Computed values

[DFT-r2SCAN] AlCu3U2 (space group #194): ρ = 11.56 g cm⁻³, energy relative to competing phases = 75 meV/atom, cohesive energy = 4.43 eV per atom, density of states at the Fermi level = 0.98 per eV per atom [experimental value: density 12.48 g/cm³ (MgZn2 type, X-ray)]
[r2SCAN+rVV10] Se2Th (space group #189): bulk modulus = 94 GPa
[r2SCAN+rVV10 with independent particles and HSE06's gap, at long wavelengths] Hf7O8N4 (space group P1), gap: HSE06, wavelength: 589, thickness: 500: independent-particle refractive index in the long-wavelength limit = 2.30, long-wavelength birefringence in the independent-particle approximation = 0.030
[DFT-r2SCAN] MgAu4Sn5 (space group P3m1): volume per atom = 23 Å³ per atom